{"formula": "zinc-blende AlSb", "case": "uniaxial ε_[110] = +2%, ε⊥ = 0", "xc": "PET-MAD-S 1.6 (machine-learned potential)", "energy relative to the unstrained structure [meV per atom]": 3.226, "stress along the uniaxial loading direction (positive for tension) [GPa]": 1.764}
{"formula": "Rb2PdF3Cl", "sg": "Amm2", "case": "+6.75% [001]/[010] shear strain", "xc": "PBEsol", "energy relative to the unstrained structure [meV per atom]": 4.085, "σ_shear [GPa]": 0.875}
{"formula": "InAlP2", "sg": "P3m1", "case": "+3% biaxial strain in the (0001) plane", "xc": "PET-MAD-S 1.6+D3(BJ) (machine-learned potential)", "energy relative to the unstrained structure [meV per atom]": 19.87, "half-trace of the in-plane stress tensor (compression negative) [GPa]": 4.508}
{"formula": "TiSiC2", "sg": "P-4m2", "case": "-1.5% uniaxial strain along [110]", "xc": "PBEsol", "energy relative to the unstrained structure [meV per atom]": 0.610, "stress along the uniaxial loading direction (positive for tension) [GPa]": -1.027}
{"formula": "LiCaCoH6", "sg": "F-43m", "case": "under biaxial strain of -2% in the (110) plane", "xc": "LDA", "energy relative to the unstrained structure [meV per atom]": 2.503, "half-trace of the in-plane stress tensor (compression negative) [GPa]": -2.332}
{"formula": "BC8 Si", "case": "under biaxial strain of -0.5% in the (111) plane", "xc": "MS1", "energy relative to the unstrained structure [meV per atom]": 0.660, "half-trace of the in-plane stress tensor (compression negative) [GPa]": -1.125}
{"formula": "BaAg2GeSSe3", "sg": "P1", "case": "-1% uniaxial strain along [100]", "xc": "PET-OMat-S (machine-learned potential)", "energy relative to the unstrained structure [meV per atom]": 0.305, "stress along the uniaxial loading direction (positive for tension) [GPa]": -0.365}
{"formula": "Mg2ZnAs2", "sg": "P3m1", "case": "-2.25% biaxial strain in the (0001) plane, other dimensions held", "xc": "LDA", "energy relative to the unstrained structure [meV per atom]": 11.20, "half-trace of the in-plane stress tensor (compression negative) [GPa]": -4.332}
{"formula": "K2HfTeO6", "sg": "Fm-3m", "case": "uniaxial ε_[001] = +2.4%, ε⊥ = 0", "xc": "SevenNet-l3i5 (machine-learned potential)", "energy relative to the unstrained structure [meV per atom]": 7.170, "stress along the uniaxial loading direction (positive for tension) [GPa]": 6.881}
{"formula": "AlBP2", "sg": "R3m", "case": "+2.4% [1-100]/[0001] shear strain", "xc": "r²SCAN", "energy relative to the unstrained structure [meV per atom]": 1.950, "σ_shear [GPa]": 1.619}
{"formula": "KSrCO3F", "sg": "P-6m2", "case": "-3% biaxial strain in the (0001) plane", "xc": "LDA", "energy relative to the unstrained structure [meV per atom]": 15.11, "half-trace of the in-plane stress tensor (compression negative) [GPa]": -5.878}
{"formula": "Pb3CdTe4", "sg": "Pmmm", "case": "+1% biaxial strain in the (001) plane", "xc": "HISS+SOC", "energy relative to the unstrained structure [meV per atom]": 1.664, "half-trace of the in-plane stress tensor (compression negative) [GPa]": 0.815}
{"formula": "monoclinic Cu2SiS3", "sg": "Cc", "case": "-1.5% biaxial strain in the (001) plane", "xc": "CHGNet 0.3.0 (machine-learned potential)", "energy relative to the unstrained structure [meV per atom]": 1.818, "half-trace of the in-plane stress tensor (compression negative) [GPa]": -1.112}
{"formula": "Cs2KZrOH5", "sg": "I4mm", "case": "uniaxial strain ∥ [100]: +1%", "xc": "r²SCAN", "energy relative to the unstrained structure [meV per atom]": 0.196, "stress along the uniaxial loading direction (positive for tension) [GPa]": 0.299}
{"formula": "RaS2", "sg": "C2/c", "case": "under biaxial strain of -0.8% in the (001) plane", "xc": "r²SCAN", "energy relative to the unstrained structure [meV per atom]": 0.627, "half-trace of the in-plane stress tensor (compression negative) [GPa]": -0.399}
{"formula": "zinc-blende HgSe", "sg": "F-43m", "case": "-1.5% uniaxial strain along [111], other dimensions held", "xc": "MACE-MPA-0 (machine-learned potential)", "energy relative to the unstrained structure [meV per atom]": 1.467, "stress along the uniaxial loading direction (positive for tension) [GPa]": -1.002}